Computed values

Compound, Space group, Functional, Result
trigonal KNi2Te3 (potassium nickel telluride), "P-3m1, No. 164", r2SCAN+rVV10, nearest-neighbour bond length d(Ni–Te) 2.49 angstrom; nearest-neighbour bond length d(K–Ni) 3.23 angstrom
Sc4IrCl4, C2/c, r2SCAN meta-GGA, nearest-neighbour bond length d(Sc–Ir) 2.58 angstrom; nearest-neighbour bond length d(Sc–Cl) 2.66 angstrom
tetragonal CaMgSb (calcium magnesium antimonide), "I4/mmm, No. 139", r2SCAN+rVV10, nearest-neighbour bond length d(Mg–Sb) 3.07 angstrom; nearest-neighbour bond length d(Ca–Sb) 3.19 angstrom
Ti8AgZn3, P4/mmm, r2SCAN meta-GGA, nearest-neighbour bond length d(Ti–Zn) 2.74 angstrom; shortest Ti–Ti bond length 2.80 angstrom; nearest-neighbour bond length d(Ti–Ag) 2.90 angstrom